| Compound | Case | Method | Remark | Result |
|---|---|---|---|---|
| bare NiAl (110) substrate | surface Ni atom (bonded to 6 Al and 4 Ni, and to 2 C of the adsorbate; level with the adsorbate-free surface's top heavy atom) beside intact adsorbed hexafluoroacetylacetone (enol), surface coverage 1.08 nm⁻² | RPBE ΔSCF on r2SCAN+rVV10 geometries | its lab check passed, but had no case like this | core-level Ni 2p3/2 binding energy (from the Fermi level, calibrated to one measured line) 853.22 eV; core-level Ni 2p3/2 binding-energy shift (relative to the substrate's own line) 0.35 eV |
| NiSi(010) (clean surface, Pnma indexing, b = shortest axis) | surface Ni atom (bonded to H and 4 Si, and to Si of the adsorbate; 0.2 Å above the adsorbate-free surface's top heavy atom) beside intact adsorbed SiH3, surface coverage 0.89 nm⁻² | r2SCAN ΔSCF on r2SCAN+rVV10 geometries | its lab check passed, but had no case like this; the thin slab distorts; the surface is metastable, as it has a lower form; its calibration, in a metal, may not carry over; at best metastable, as a reacted form is lower | core-level Ni 2p3/2 binding energy (from the Fermi level, calibrated to one measured line) 853.21 eV |